Simulation summary

| formula | space group | system | theory | nearest-neighbor B–Al distance (4 Al atoms) [Å] | k$_{stretch}$(B–Al) for the 4 nearest Al atoms [eV/Å²] |
|---|---|---|---|---|---|
| zinc-blende AlP | F-43m | B on P's site, charge -2 | HSE06 hybrid DFT | 2.06 | 8.6 |